Task: estimate the r2SCAN+rVV10 result for non-crystalline (Ta2O5)0.587(SiO2)0.413 (remark: a learned potential made the glass; this method failed its lab check; its conductivities tend to be low).
Answer: κ_AF at 600 K 0.705 W/(m·K)

Q: What does r2SCAN+rVV10 give for non-crystalline Si0.58La0.25Al0.17O0.804N0.658 (remark: a learned potential made the glass; this method failed its lab check; its conductivities tend to be low)?
A: The κ_AF at 600 K is 0.999 W/(m·K).

Q: What does r2SCAN+rVV10 give for non-crystalline (HfO2)0.832(Al2O3)0.081(ZrO2)0.086 (remark: a learned potential made the glass; this method failed its lab check; its conductivities tend to be low)?
A: The κ_AF at 600 K is 1.03 W/(m·K).

Task: estimate the r2SCAN+rVV10 result for non-crystalline (SnO2)0.649(In2O3)0.203(Ga2O3)0.149 (remark: a learned potential made the glass; this method failed its lab check; its conductivities tend to be low).
Answer: κ_AF at 600 K 0.914 W/(m·K)

Task: estimate the r²SCAN result for a-Zr73W5Si22 (remark: a learned potential made the glass).
Answer: mass density (ρ) 6.546 g/cm^3, mean coordination number (MCN) 11.987, mean nearest-neighbour bond distance 3.096 angstrom and ΔE_f -0.316 eV atom⁻¹

Task: estimate the r²SCAN result for non-crystalline (SiO2)0.636(La2O3)0.299(TiO2)0.065 (remark: a learned potential made the glass).
Answer: formation energy E_f -3.344 eV atom⁻¹

Q: What does r²SCAN give for Si19.3Al8.9B5Ti2.5O64.3 glass (remark: a learned potential made the glass)?
A: The static relative permittivity ε_r is 5.006.

Task: estimate the r2SCAN+rVV10 result for non-crystalline (HfO2)0.414(Al2O3)0.183(SiO2)0.308(ZrO2)0.095 (remark: a learned potential made the glass; this method failed its lab check; its conductivities tend to be low).
Answer: κ_AF at 100 K 0.351 W/(m·K), κ_AF at 150 K 0.502 W/(m·K), κ_AF at 200 K 0.616 W/(m·K), κ_AF at 250 K 0.702 W/(m·K), κ_AF at 400 K 0.849 W/(m·K) and κ_AF at 500 K 0.899 W/(m·K)

Task: estimate the r2SCAN+rVV10 result for non-crystalline As8Se92 (remark: a learned potential made the glass; this method failed its lab check; its conductivities tend to be low).
Answer: κ_AF at 600 K 0.130 W/(m·K)

Task: estimate the r2SCAN with HSE06's shift result for non-crystalline Ge11Te37Se52 (remark: a learned potential made the glass; this method failed a lab check: Tauc gap, between like materials).
Answer: calculated optical band gap (Tauc) 0.993 eV

Q: What does r2SCAN+rVV10 give for non-crystalline Si73H27 (at.%, ρ = 2.090 g/cm³) (remark: a learned potential made the glass; this method failed its lab check; its conductivities tend to be low)?
A: The Allen-Feldman thermal conductivity at 300 K is 0.560 W/(m·K) and the thermal diffusivity a (T = 300 K) is 0.326 mm²/s.

Task: estimate the HSE06 result for an indium vacancy in non-crystalline In40O60 (at.%) (mean over sites) (remark: this method failed its lab check; a learned potential made the glass).
Answer: transition level ε(2−/3−) measured from the VBM 1.43 eV, transition level ε(2−/3−) measured down from the CBM 0.69 eV, transition level ε(−/3−) measured from the VBM 1.82 eV and transition level ε(−/3−) measured down from the CBM 0.30 eV